AuSnSb<sub>2</sub>(100) surface in #65, 5.9 Å thick layer
functional: LDA
remark: doubtful: it includes the strain energy of another functional's geometry
surface formation energy: 0.50 J/m^2

BeCdHgS<sub>3</sub>(11-20) surface in #156, 3.9 Å thick layer
functional: r²SCAN
surface formation energy: 0.17 J/m^2